Calculated properties

* cubic BaSnO3 in Pm-3m, Sb substituting for Sn, 1 in 8: DFT-PBE lattice constant a 4.195 Å, doped-site bond distance d_avg, averaged over the 6 nearest neighbours 2.045 Å, volume change per atom 1.143 %
* LaNdH6 in R-3m: DFT (LDA) lattice constant a 3.790 Å, cell length c 18.58 Å
* NbMoS4 in R3m: PBE+D3(BJ) lattice constant a 3.228 Å, cell length c 35.23 Å
* GeSi5 in P3m1: DFT-PBEsol lattice constant a 3.867 Å, cell length c 9.464 Å, density 2.887 g/cc, mean nearest-neighbor separation 2.357 Å, minimum pair distance r_min (H atoms omitted) 2.347 Å
* HfZr3O8 in Pmm2: DFT-r2SCAN lattice constant a 3.593 Å, lattice parameter b 7.184 Å, cell length c 5.212 Å
* InGa2AlO6 in R3, Ge substituting for Al, 1 in 4: DFT-r2SCAN lattice constant a 5.103 Å, cell length c 13.73 Å, doped-site bond distance d_avg, averaged over the 6 nearest neighbours 1.938 Å, volume change per atom 1.931 %
* CdCl2-type NiCl2 in R-3m, Se substituting for Cl, under -4.5% of biaxial strain in the (0001) plane, 4.17% Se: PBE+D3(BJ) lattice constant a 3.293 Å, cell length c 17.65 Å, doped-site bond distance d_avg, averaged over the 3 nearest neighbours 2.357 Å, volume change per atom 0.229 %
* SnSi3 in Cm: DFT-PBE lattice constant a 7.053 Å, lattice parameter b 4.073 Å, cell length c 7.086 Å, density 3.510 g/cc, mean nearest-neighbor separation 2.431 Å, mean Si–neighbor distance (4 nearest neighbors) 2.478 Å
* cubic barium zirconate, Fe(Zr), 1 in 8: DFT-PBEsol lattice constant a 4.160 Å, doped-site bond distance d_avg, averaged over the 6 nearest neighbours 2.008 Å, volume change per atom -2.148 %
* filled skutterudite CeOs4P12, As(P), 1 in 24: DFT (LDA) lattice constant a 8.055 Å, doped-site bond distance d_avg, averaged over the 4 nearest neighbours 2.399 Å, volume change per atom 0.727 %
* SiGe in Cm, Bi(Ge) (site 4 of 5), 4% Bi: DFT-PBEsol lattice constant a 13.07 Å, lattice parameter b 3.934 Å, cell length c 9.631 Å, doped-site bond distance d_avg, averaged over the 4 nearest neighbours 2.682 Å, volume change per atom 1.246 %
* LiRhO2 in I41/amd, Cd(Li), 1 in 8: DFT-PBE lattice constant a 6.152 Å, cell length c 8.717 Å, doped-site bond distance d_avg, averaged over the 6 nearest neighbours 2.301 Å, volume change per atom 4.921 %
* InGa in Pm-3m: DFT-PBEsol lattice constant a 3.529 Å
* HfZr5N6 in P2/m, C(N) (site 2 of 4), 1 in 12: DFT-PBEsol lattice constant a 5.581 Å, lattice parameter b 3.221 Å, cell length c 7.881 Å, doped-site bond distance d_avg, averaged over the 6 nearest neighbours 2.268 Å, volume change per atom 0.660 %
* FeCoB2 in Pmc21: DFT-PBE lattice constant a 3.007 Å, lattice parameter b 3.942 Å, cell length c 5.295 Å, density 7.217 g/cc, mean nearest-neighbor separation 1.958 Å, shortest interatomic distance d_min 1.818 Å
* W4Ge3Si5 in Amm2, Mo(W) (next to 2 Ge and 8 Si), 8.33% Mo: DFT-PBEsol lattice constant a 9.179 Å, lattice parameter b 4.591 Å, cell length c 7.960 Å, doped-site bond distance d_avg, averaged over the 10 nearest neighbours 2.641 Å, volume change per atom -0.037 %
* In4S5Se in C2: DFT-r2SCAN lattice constant a 11.55 Å, lattice parameter b 6.641 Å, cell length c 7.145 Å
* Cd2SeTe in Pmn21: DFT-r2SCAN lattice constant a 4.487 Å, lattice parameter b 7.773 Å, cell length c 7.331 Å
* AlScInN3 in Imm2: DFT-PBE lattice constant a 3.125 Å, lattice parameter b 4.516 Å, cell length c 9.388 Å, density 5.734 g/cc, mean nearest-neighbor separation 2.141 Å, mean Al–neighbor distance (6 nearest neighbors) 2.154 Å
* Hf2TiSe4Te2 in P3m1, Br(Te) (next to 3 Hf), 25% Br: r2SCAN+D3(BJ) lattice constant a 3.719 Å, cell length c 19.04 Å, doped-site bond distance d_avg, averaged over the 3 nearest neighbours 2.764 Å, volume change per atom -2.163 %
* Ge3Si7 in Cm, In substituting for Ge (site 2 of 3), 16.7% In: DFT-PBE lattice constant a 13.15 Å, lattice parameter b 3.902 Å, cell length c 9.743 Å, doped-site bond distance d_avg, averaged over the 4 nearest neighbours 2.597 Å, volume change per atom 2.096 %
* Ge3Si13 in P1, Al(Si) (site 4 of 13), 1 in 26: DFT-r2SCAN lattice constant a 3.874 Å, lattice parameter b 6.729 Å, cell length c 12.90 Å, doped-site bond distance d_avg, averaged over the 4 nearest neighbours 2.433 Å, volume change per atom 0.776 %
* NbC in I4/mmm, under +1.6% of biaxial strain in the (001) plane: DFT-PBEsol lattice constant a 3.196 Å, cell length c 4.424 Å
* CuPt-ordered InGaSb2 in R3m: DFT (LDA) lattice constant a 4.409 Å, cell length c 21.65 Å
* Hf3Zr2N5 in C2/m: DFT-r2SCAN lattice constant a 5.566 Å, lattice parameter b 3.219 Å, cell length c 13.28 Å
* Si2CGe in Cm: DFT-PBEsol lattice constant a 12.79 Å, lattice parameter b 3.380 Å, cell length c 8.606 Å
* TiTaSi4 in F222, V substituting for Ti, 1 in 6: DFT-PBE lattice constant a 4.795 Å, lattice parameter b 8.326 Å, cell length c 8.616 Å, doped-site bond distance d_avg, averaged over the 14 nearest neighbours 2.833 Å, volume change per atom -0.679 %
* MgZnO2 in P3m1, N(O) (next to 1 Mg and 3 Zn), 2.78% N: DFT-r2SCAN lattice constant a 3.269 Å, cell length c 5.112 Å, doped-site bond distance d_avg, averaged over the 4 nearest neighbours 1.999 Å, volume change per atom 0.176 %
* rhodium, (111) film, about 11 Å thick: DFT-PBEsol lattice constant a 2.675 Å, mean nearest-neighbor separation 2.647 Å, distance between the outermost atomic planes 8.647 Å
* Ge3Si in P2/m, P(Ge) (next to 3 Ge and 1 Si), 1 in 24: DFT-r2SCAN lattice constant a 6.504 Å, lattice parameter b 3.944 Å, cell length c 6.846 Å, doped-site bond distance d_avg, averaged over the 4 nearest neighbours 2.387 Å, volume change per atom -0.414 %
* YRu3B2 in P6/mmm, Ti(Y), 1 in 6: DFT-PBEsol lattice constant a 5.436 Å, cell length c 2.978 Å, doped-site bond distance d_avg, averaged over the 20 nearest neighbours 3.129 Å, volume change per atom -0.635 %
* AuAg3 in P63/mmc, Ni substituting for Au, 1 in 6: DFT-PBEsol lattice constant a 5.690 Å, cell length c 4.693 Å, doped-site bond distance d_avg, averaged over the 12 nearest neighbours 2.809 Å, volume change per atom -1.595 %